First-principles data

| formula | theory | remark | work of separation per unit area [J/m²] |
|---|---|---|---|
| C2/m tantalum diantimonide (001) grown on R-3m RbErO₂(10-14) | r²SCAN+rVV10 | this method failed a lab check: work of separation | 0.95 |